Simulation summary

[Meep, on r2SCAN+U with the gap of HSE06] Mo2V2O11 (P-1, no. 2): extinction ratio of the wire-grid polariser at a wavelength of 248 nm = 45.4 dB, pass-axis transmittance of the wire grid at 248 nm = 40 %
[Meep, on r2SCAN with the gap of HSE06] GaBaLiP2 (I-4m2, no. 119): extinction ratio of the wire-grid polariser at a wavelength of 248 nm = 38.1 dB, pass-axis transmittance of the wire grid at 248 nm = 43 %